orthorhombic indium vanadate; evGW0@r²SCAN; calculated band-gap energy 5.97 eV
orthorhombic Ba$_4$P$_2$O (space group Cmce); HSE; calculated band-gap energy 1.62 eV
CaTlSCl (space group R3m); DFT-LDA; calculated band-gap energy 2.35 eV
monoclinic Tl$_3$Ag$_3$Te$_5$Se (space group Cm); DFT-LDA; calculated band-gap energy 0.00 eV
trigonal SnAgCsCl$_6$ (space group P312), +4.5% shear strain between [11-20] and [1-100]; evGW0@r²SCAN; calculated band-gap energy 4.98 eV
ZrO2 (space group P42/nmc), +4.5% shear strain between [100] and [001]; PBEsol0; calculated band-gap energy 6.41 eV; vs measured: unstrained ZrO2 (tetragonal, P42/nmc): band gap 5.8 eV
Ba2GaNbO6 (space group Fm-3m); HSE; calculated band-gap energy 4.81 eV
tetragonal ZrTe (zirconium monotelluride) (space group P4/nmm), -1.2% biaxial strain in the (001) plane; HISS; calculated band-gap energy 0.00 eV